DFT results

crystal & case & method & remark & QCC C_Q for Zn-67 [MHz] \\
\hline
a-InGaZnO₄ & Zn atom (bonded to 4 O at 1.88 to 2.04 Å), pristine, quenched model 1 & LAK on r2SCAN geometries & such values missed their lab check; a learned potential made the glass & -19.4 \\